crystal, symmetry, theory, result
Pd2AuTe3, P-3m1, r2SCAN, "electrons per atom (filled shells, Pd 4d) 9.2; band centre from the Fermi level (filled shells, Pd 4d) -3.16 eV; electrons per atom (filled shells, Au 5d) 9.8; band centre from the Fermi level (filled shells, Au 5d) -3.50 eV; electrons per atom (filled shells, Te 5s) 1.8; band centre from the Fermi level (filled shells, Te 5s) -11.40 eV"
Tl2VI4Br2, C2/m, r2SCAN+U+rVV10, "electrons per atom (filled shells, Tl 6s) 2.0; band centre from the valence band top (filled shells, Tl 6s) -4.10 eV; electrons per atom (filled shells, Tl 6p) 0.9; electrons per atom (filled shells, V 3d) 3.5; band centre from the valence band top (filled shells, V 3d) -2.28 eV; electrons per atom (filled shells, I 5p) 5.2"
tetragonal Ge2HoRu2, I4/mmm, r2SCAN, "electrons per atom (filled shells, Ge 4p) 2.8; band centre from the Fermi level (filled shells, Ge 4p) -3.60 eV"
Ba3CeVS6, R-3c, r2SCAN+rVV10, "electrons per atom (filled shells, Ba 5p) 6.0; band centre from the valence band top (filled shells, Ba 5p) -12.94 eV; electrons per atom (filled shells, Ce 5d) 2.2; electrons per atom (filled shells, Ce 4f) 1.0; band centre from the valence band top (filled shells, Ce 4f) -1.27 eV; electrons per atom (filled shells, V 3d) 3.7"
rhombohedral HoI6In2K, R3, r2SCAN+rVV10, "electrons per atom (filled shells, K 3p) 6.0; band centre from the valence band top (filled shells, K 3p) -13.59 eV; electrons per atom (filled shells, Ho 5d) 1.8; electrons per atom (filled shells, In 5s) 2.0; band centre from the valence band top (filled shells, In 5s) -2.69 eV; electrons per atom (filled shells, In 5p) 0.9"
SrAcScO4, I4mm, r2SCAN, "electrons per atom (filled shells, Sc 3d) 1.2; band centre from the valence band top (filled shells, Sc 3d) -2.22 eV; electrons per atom (filled shells, Ac 6d) 1.1; band centre from the valence band top (filled shells, Ac 6d) -1.86 eV; electrons per atom (filled shells, Ac 5f) 0.4; band centre from the valence band top (filled shells, Ac 5f) -1.36 eV"
orthorhombic Cl2FNNd2, Ibam, r2SCAN, "electrons per atom (filled shells, F 2p) 5.6; band centre from the valence band top (filled shells, F 2p) -5.74 eV"
rhombohedral B12Br12Cs2, R-3, r2SCAN+rVV10, "electrons per atom (filled shells, Cs 5p) 6.0; band centre from the valence band top (filled shells, Cs 5p) -6.83 eV; electrons per atom (filled shells, B 2p) 2.3; electrons per atom (filled shells, Br 4p) 5.2; band centre from the valence band top (filled shells, Br 4p) -1.76 eV"